Simulation summary

Q: What does r²SCAN give for K2PaNpO6 (Fm-3m)?
A: The hole effective density of states (Nv) at 300 K is 5.4e+19 per cm³, the E(VB) − E(VB−1) in the spin channel of the valence-band maximum is 0.66 eV and the energy offset to the valence-band maximum of the other spin channel is 1.70 eV.

Task: estimate the r²SCAN result for WMo2Al (Ama2).
Answer: E_form -0.20 eV per atom

Task: estimate the r²SCAN result for Y2Co5Ni5 (Pmmm).
Answer: avg. Bader charge (Y) 1.71 e, avg. Bader charge (Co) -0.21 e and avg. Bader charge (Ni) -0.48 e

Q: What does r2SCAN+rVV10 give for BaRhBiSb (Cmcm)?
A: The barium 5d density of states at the Fermi energy per eV per barium atom is 0.27, the rhodium 4d density of states at the Fermi energy per eV per rhodium atom is 0.66, the bismuth 6s density of states at the Fermi energy per eV per bismuth atom is 0.063, the bismuth 6p density of states at the Fermi energy per eV per bismuth atom is 0.37, the antimony 5s density of states at the Fermi energy per eV per antimony atom is 0.024 and the antimony 5p density of states at the Fermi energy per eV per antimony atom is 0.38.

Q: What does r2SCAN+rVV10 give for RbMn3Sb5 (P6/mmm)?
A: The electronic density of states at the Fermi level N(E_F) is 0.40 per eV per atom.

Q: What does r2SCAN+rVV10 give for Na3NdTm2Se6 (C2/m)?
A: The hole effective mass along b is 0.60 m₀, the m_h* along a is 0.60 m₀ and the hole effective mass m_h* normal to the (001) plane is 2.4 m₀.

Q: What does r²SCAN give for Ca3Au2Si4 (C2/m)?
A: The E_form is -0.67 eV per atom.

Q: What does r²SCAN give for LaPtZn4 (Pmma)?
A: The ε_1 at 633 nm is -1.2 and the imaginary part of the dielectric constant at a wavelength of 633 nm is 18.